When Sc3Sb2Se in P-3m1 is calculated with r2SCAN+rVV10, the ⟨γ⟩_Wulff is 0.70 J m⁻², the area fraction of the dominant facet family in the Wulff shape is 97 %, the equilibrium crystal shape (ECS) flatness is 1, the elongation of the equilibrium crystal habit is 1, the ECS sphericity is 0.81 and the formation energy at a particle size of 5 nm is -1.211 eV atom⁻¹. We ran PBEsol on Ta4Mo3Ir in Im-3m and found that its ⟨γ⟩_Wulff is 3.14 J m⁻², its equilibrium crystal shape (ECS) flatness is 1, its elongation of the equilibrium crystal habit is 1, its ECS sphericity is 0.96 and its formation energy at a particle size of 5 nm is 0.058 eV atom⁻¹. When Ta3Al in #223 is calculated with r2SCAN, the ⟨γ⟩_Wulff is 2.29 J m⁻², the equilibrium crystal shape (ECS) flatness is 1, the elongation of the equilibrium crystal habit is 1, the ECS sphericity is 0.97 and the formation energy at a particle size of 5 nm is 0.154 eV atom⁻¹. When Gd3InO6 in Ia-3 is calculated with r2SCAN+rVV10, the ⟨γ⟩_Wulff is 1.09 J m⁻², the area fraction of the dominant facet family in the Wulff shape is 100 %, the equilibrium crystal shape (ECS) flatness is 1, the elongation of the equilibrium crystal habit is 1 and the formation energy at a particle size of 5 nm is -3.120 eV atom⁻¹. When KSrFe4As4 in #123 is calculated with r2SCAN, the ⟨γ⟩_Wulff is 0.53 J m⁻², the area fraction of the dominant facet family in the Wulff shape is 65 %, the equilibrium crystal shape (ECS) flatness is 2.313, the elongation of the equilibrium crystal habit is 1, the ECS sphericity is 0.81 and the formation energy at a particle size of 5 nm is -0.396 eV atom⁻¹. When KRuP in #129 is calculated with r2SCAN+rVV10, the ⟨γ⟩_Wulff is 0.24 J m⁻², the area fraction of the dominant facet family in the Wulff shape is 86 %, the equilibrium crystal shape (ECS) flatness is 11.39, the elongation of the equilibrium crystal habit is 1 and the ECS sphericity is 0.41. When Ba2Ca2Bi3 in #43 is calculated with r2SCAN+rVV10, the ⟨γ⟩_Wulff is 0.534 J m⁻², the area fraction of the dominant facet family in the Wulff shape is 24 %, the equilibrium crystal shape (ECS) flatness is 1.04, the elongation of the equilibrium crystal habit is 1.04, the ECS sphericity is 0.96 and the formation energy at a particle size of 5 nm is -0.906 eV atom⁻¹. When CaNi3Ga2 in P6/mmm is calculated with r2SCAN+rVV10, the ⟨γ⟩_Wulff is 1.774 J m⁻², the equilibrium crystal shape (ECS) flatness is 1, the elongation of the equilibrium crystal habit is 1.06, the ECS sphericity is 0.97 and the formation energy at a particle size of 5 nm is -0.247 eV atom⁻¹. We ran r2SCAN+rVV10 on Cu2GeSe2S in Cc and found that its ⟨γ⟩_Wulff is 0.54 J m⁻², its area fraction of the dominant facet family in the Wulff shape is 20 %, its equilibrium crystal shape (ECS) flatness is 1.06, its elongation of the equilibrium crystal habit is 1.06, its ECS sphericity is 0.93 and its formation energy at a particle size of 5 nm is -0.222 eV atom⁻¹. When GaSn2Bi in R3m is calculated with r2SCAN+rVV10, the ⟨γ⟩_Wulff is 0.658 J m⁻², the area fraction of the dominant facet family in the Wulff shape is 31 %, the equilibrium crystal shape (ECS) flatness is 1, the elongation of the equilibrium crystal habit is 1.05, the ECS sphericity is 0.97 and the formation energy at a particle size of 5 nm is 0.190 eV atom⁻¹. We ran r2SCAN on Gd2HfN3 in C2/m and found that its ⟨γ⟩_Wulff is 1.22 J m⁻², its equilibrium crystal shape (ECS) flatness is 1.01, its elongation of the equilibrium crystal habit is 1.01, its ECS sphericity is 0.81 and its formation energy at a particle size of 5 nm is -1.705 eV atom⁻¹. When cubic SrTiO3 is calculated with r2SCAN, the ⟨γ⟩_Wulff is 1.244 J m⁻², the area fraction of the dominant facet family in the Wulff shape is 45 %, the equilibrium crystal shape (ECS) flatness is 1, the elongation of the equilibrium crystal habit is 1, the ECS sphericity is 0.98 and the formation energy at a particle size of 5 nm is -3.340 eV atom⁻¹. We ran r2SCAN on HfZr2Fe9 in P3m1 and found that its ⟨γ⟩_Wulff is 2.43 J m⁻², its area fraction of the dominant facet family in the Wulff shape is 29 %, its equilibrium crystal shape (ECS) flatness is 1.01, its elongation of the equilibrium crystal habit is 1, its ECS sphericity is 0.98 and its formation energy at a particle size of 5 nm is 0.112 eV atom⁻¹. We ran r2SCAN on LaCu5Si3 in #62 and found that its ⟨γ⟩_Wulff is 1.246 J m⁻², its area fraction of the dominant facet family in the Wulff shape is 39 %, its equilibrium crystal shape (ECS) flatness is 1.05, its elongation of the equilibrium crystal habit is 1.06, its ECS sphericity is 0.95 and its formation energy at a particle size of 5 nm is -0.173 eV atom⁻¹. We ran r2SCAN on Fe7Ni5 in P4/mmm and found that its ⟨γ⟩_Wulff is 2.43 J m⁻², its equilibrium crystal shape (ECS) flatness is 1, its elongation of the equilibrium crystal habit is 1.02, its ECS sphericity is 0.93 and its formation energy at a particle size of 5 nm is 0.143 eV atom⁻¹. We ran r2SCAN on Ta4GaSi in #97 and found that its ⟨γ⟩_Wulff is 2.64 J m⁻², its equilibrium crystal shape (ECS) flatness is 1.13, its elongation of the equilibrium crystal habit is 1, its ECS sphericity is 0.97 and its formation energy at a particle size of 5 nm is -0.117 eV atom⁻¹. When SrZnGe2 in #63 is calculated with r2SCAN+rVV10, the ⟨γ⟩_Wulff is 0.70 J m⁻², the equilibrium crystal shape (ECS) flatness is 1.164, the elongation of the equilibrium crystal habit is 1.04, the ECS sphericity is 0.94 and the formation energy at a particle size of 5 nm is -0.331 eV atom⁻¹. When Zr3ZnC in #221 is calculated with r2SCAN, the ⟨γ⟩_Wulff is 1.90 J m⁻², the area fraction of the dominant facet family in the Wulff shape is 60 %, the equilibrium crystal shape (ECS) flatness is 1, the elongation of the equilibrium crystal habit is 1, the ECS sphericity is 0.93 and the formation energy at a particle size of 5 nm is -0.213 eV atom⁻¹. When Mn(BF4)F in #62 is calculated with r2SCAN+U, the ⟨γ⟩_Wulff is 0.26 J m⁻², the area fraction of the dominant facet family in the Wulff shape is 54 %, the equilibrium crystal shape (ECS) flatness is 1.18, the elongation of the equilibrium crystal habit is 1.39, the ECS sphericity is 0.867 and the formation energy at a particle size of 5 nm is -2.998 eV atom⁻¹. When Co8Pt in #139 (face: (0 0 1)) is calculated with r2SCAN, the ⟨γ⟩_Wulff is 2.27 J m⁻², the area fraction of the dominant facet family in the Wulff shape is 47 %, the equilibrium crystal shape (ECS) flatness is 1, the elongation of the equilibrium crystal habit is 1.021, the ECS sphericity is 0.95 and the formation energy at a particle size of 5 nm is 0.188 eV atom⁻¹. When LuPdGa2 in #63 is calculated with PBEsol, the ⟨γ⟩_Wulff is 1.497 J m⁻², the area fraction of the dominant facet family in the Wulff shape is 33 %, the equilibrium crystal shape (ECS) flatness is 1.03, the elongation of the equilibrium crystal habit is 1.04, the ECS sphericity is 0.96 and the formation energy at a particle size of 5 nm is -0.607 eV atom⁻¹. We ran r2SCAN on MnNi6Zn in #225 and found that its ⟨γ⟩_Wulff is 2.137 J m⁻², its area fraction of the dominant facet family in the Wulff shape is 57 %, its equilibrium crystal shape (ECS) flatness is 1, its elongation of the equilibrium crystal habit is 1, its ECS sphericity is 0.95 and its formation energy at a particle size of 5 nm is 0.048 eV atom⁻¹. We ran r2SCAN+D4 on Nb2PtTe7 in #12 and found that its ⟨γ⟩_Wulff is 0.31 J m⁻², its area fraction of the dominant facet family in the Wulff shape is 57 %, its equilibrium crystal shape (ECS) flatness is 2.5, its elongation of the equilibrium crystal habit is 1.39, its ECS sphericity is 0.74 and its formation energy at a particle size of 5 nm is -0.379 eV atom⁻¹. When KMgSb in P4/nmm is calculated with PBEsol, the ⟨γ⟩_Wulff is 0.28 J m⁻², the area fraction of the dominant facet family in the Wulff shape is 54 %, the equilibrium crystal shape (ECS) flatness is 3.18, the elongation of the equilibrium crystal habit is 1, the ECS sphericity is 0.75 and the formation energy at a particle size of 5 nm is -0.512 eV atom⁻¹. When Cu2MgSn3S8 in #166 is calculated with r2SCAN+rVV10, the ⟨γ⟩_Wulff is 0.66 J m⁻², the equilibrium crystal shape (ECS) flatness is 1.12, the elongation of the equilibrium crystal habit is 1, the ECS sphericity is 0.95 and the formation energy at a particle size of 5 nm is -0.578 eV atom⁻¹. We ran PBEsol on Bi2Ru2O7 in Fd-3m and found that its ⟨γ⟩_Wulff is 1.029 J m⁻², its equilibrium crystal shape (ECS) flatness is 1, its elongation of the equilibrium crystal habit is 1 and its formation energy at a particle size of 5 nm is -1.088 eV atom⁻¹. When L10 FePd (face: (0 0 1)) is calculated with r2SCAN, the ⟨γ⟩_Wulff is 1.90 J m⁻², the area fraction of the dominant facet family in the Wulff shape is 44 %, the equilibrium crystal shape (ECS) flatness is 1, the elongation of the equilibrium crystal habit is 1.039, the ECS sphericity is 0.96 and the formation energy at a particle size of 5 nm is 0.085 eV atom⁻¹. We ran r2SCAN on Sc2Mg3Tl3 in #123 and found that its ⟨γ⟩_Wulff is 0.65 J m⁻², its equilibrium crystal shape (ECS) flatness is 1.016, its elongation of the equilibrium crystal habit is 1, its ECS sphericity is 0.92 and its formation energy at a particle size of 5 nm is -0.036 eV atom⁻¹. We ran r2SCAN+rVV10 on SrNi4As2 in #136 and found that its ⟨γ⟩_Wulff is 1.239 J m⁻², its area fraction of the dominant facet family in the Wulff shape is 56 %, its equilibrium crystal shape (ECS) flatness is 1, its elongation of the equilibrium crystal habit is 1.08, its ECS sphericity is 0.95 and its formation energy at a particle size of 5 nm is -0.312 eV atom⁻¹. When MgZnSnO4 in P4122 is calculated with r2SCAN, the ⟨γ⟩_Wulff is 1.46 J m⁻², the equilibrium crystal shape (ECS) flatness is 1.02, the elongation of the equilibrium crystal habit is 1 and the formation energy at a particle size of 5 nm is -1.998 eV atom⁻¹. When α-Ta2C in P-3m1 is calculated with r2SCAN, the ⟨γ⟩_Wulff is 2.84 J m⁻², the area fraction of the dominant facet family in the Wulff shape is 75 %, the equilibrium crystal shape (ECS) flatness is 1, the elongation of the equilibrium crystal habit is 1.01, the ECS sphericity is 0.88 and the formation energy at a particle size of 5 nm is -0.357 eV atom⁻¹. When Ga4SnO7 in #31 is calculated with r2SCAN (remark: with most of the surface rearranged), the ⟨γ⟩_Wulff is 0.86 J m⁻².